HISS gives nitrogen substituting for oxygen near the interface of amorphous SiO2 on amorphous InGaZnO4, model 2 (1.5 Å into the amorphous InGaZnO4 from interface 1) (remark: one site in one model; one charge is only metastable; the glass itself may hold the carrier; the defect moves or rebonds away from this site; a nearby site is lower; a lower state of another sort isn't counted; includes a wider rearrangement of the stack; an unsure charge correction; the same calculation in HSE06 missed its lab check) a +4/+3 CTL referenced to the VBM of amorphous InGaZnO4 of 4.04 eV.
TASK predicts that an O vacancy with 2 Al in place of 2 Hf beside it near the interface of amorphous HfO2 on amorphous InGaZnO4 (5.7 Å into the amorphous HfO2 from interface 1) (remark: one site in one model; the glass itself may hold the carrier; the defect moves or rebonds away from this site; includes a wider rearrangement of the stack; involves a charge at which the stack's own anions bond to each other; the same calculation in HSE06 missed its lab check) has a +4/+3 CTL referenced to the VBM of amorphous InGaZnO4 of 0.35 eV.
HSE gives interstitial O near the a-Al2O3/a-InGaZnO4 interface (1.5 Å into the amorphous InGaZnO4 from interface 2, bonded to 1 In + 2 O at charge +2, bonded to 1 Al + 1 Ga + 1 In + 1 Zn at charge -2) (remark: one site in one model; a metastable level; includes a wider rearrangement of the stack; not converged with the cell's size; its depth differs with its charge; this method missed its lab check) a -1/-2 CTL referenced to the VBM of amorphous InGaZnO4 of 1.10 eV, a trap depth below the conduction band of amorphous InGaZnO4, -1/-2 transition of 1.52 eV, a -1/-2 CTL referenced to the VBM of amorphous Al2O3 of 0.98 eV and a trap depth below the conduction band of amorphous Al2O3, -1/-2 transition of 4.46 eV.